[MS0] tetragonal Al4Ta3 (I4/mmm): density of states within about 0.2 eV of the Fermi level = 0.690 states/eV per atom
[hybrid DFT (HSE06)] NdBiO2Te (P21/m): computed band gap = 2.05 eV